First-principles data

We ran r2SCAN on Se₁₆S₂ (P-1) and found that its rigidity modulus is 5 GPa and its E is 14 GPa. When Sb₂Te₂S (R3m) is calculated with r2SCAN+rVV10, the rigidity modulus is 13 GPa and the E is 33 GPa. We ran r2SCAN on AlLa₃Te₆ (Cmc2₁) and found that its rigidity modulus is 17 GPa and its E is 45 GPa. We ran r2SCAN on Ru₄Mn₂N (P-3m1) and found that its rigidity modulus is 149 GPa and its E is 370 GPa. We ran r2SCAN+U on NiCdO₃ (R-3) and found that its rigidity modulus is 57 GPa and its E is 153 GPa. When In₂PdZnTe₄ (I-42m) is calculated with r2SCAN, the rigidity modulus is 18 GPa and the E is 47 GPa. When K2Cd3Te4 (Pnma) is calculated with r2SCAN+rVV10, the rigidity modulus is 11 GPa and the E is 27 GPa. When Li₃OF (R-3c) is calculated with r2SCAN, the rigidity modulus is 43 GPa and the E is 107 GPa. We ran r2SCAN+rVV10 on HfGeSe₃ (Pnma) and found that its rigidity modulus is 16 GPa and its E is 40 GPa. We ran r2SCAN on α-NiS and found that its rigidity modulus is 51 GPa and its E is 133 GPa. When AlCdLi₂ (F-43m) is calculated with r2SCAN, the rigidity modulus is 32 GPa and the E is 77 GPa. We ran r2SCAN on La₂PbS₄ (I-42d) and found that its rigidity modulus is 29 GPa and its E is 77 GPa. We ran r2SCAN+rVV10 on SnGeTe₂ (P2₁/m) and found that its rigidity modulus is 16 GPa and its E is 39 GPa. When YTe3 (Cmcm) is calculated with r2SCAN, the rigidity modulus is 20 GPa and the E is 50 GPa. When SrHf2N3 (P-3m1) is calculated with r2SCAN, the rigidity modulus is 142 GPa and the E is 343 GPa. We ran r2SCAN on ZrSn3O8 (Immm) and found that its rigidity modulus is 96 GPa and its E is 250 GPa.